wurtzite gallium nitride, F substituting for N, charge +1, spin 1/2, about Cs symmetry; HSE06 (remark: this charge is never the stable one); combined contribution of all fluorine atoms to the net spin magnetisation 0.14 electrons; combined contribution of all gallium atoms to the net spin magnetisation 0.52 electrons; combined contribution of all nitrogen atoms to the net spin magnetisation 0.35 electrons
α-quartz silica, P–F complex (P_Si–Fᵢ), charge +1, spin 1/2, about C1 symmetry; PBEsol on HSE06 geometries (remark: HSE06, which gave the structure, may spread the hole too far); combined contribution of all fluorine atoms to the net spin magnetisation 0.02 electrons; combined contribution of all oxygen atoms to the net spin magnetisation 0.98 electrons; combined contribution of all phosphorus atoms to the net spin magnetisation 0.00 electrons; combined contribution of all silicon atoms to the net spin magnetisation 0.00 electrons
sinoite (disilicon dinitride oxide), F–vacancy complex (F_O–V_N), charge +1, spin 1/2, about C1 symmetry; HSE06 (remark: this charge is never the stable one); combined contribution of all fluorine atoms to the net spin magnetisation 0.02 electrons; combined contribution of all nitrogen atoms to the net spin magnetisation 0.19 electrons; combined contribution of all oxygen atoms to the net spin magnetisation 0.08 electrons; combined contribution of all silicon atoms to the net spin magnetisation 0.71 electrons
ordered Hf₀.₅Zr₀.₅O₂ (#7), F–H complex (F_O–Hᵢ), polar orthorhombic phase, Hf and Zr in alternate (001) planes, charge -1, spin 1/2, on the O site with 1 Hf and 2 Zr at a mean 2.11 Å, about C1 symmetry; DD-PBE0 on HSE06 geometries (remark: this charge is never the stable one); combined contribution of all fluorine atoms to the net spin magnetisation 0.04 electrons; combined contribution of all hydrogen atoms to the net spin magnetisation 0.07 electrons; combined contribution of all hafnium atoms to the net spin magnetisation 0.04 electrons; combined contribution of all oxygen atoms to the net spin magnetisation 0.22 electrons; combined contribution of all zirconium atoms to the net spin magnetisation 0.63 electrons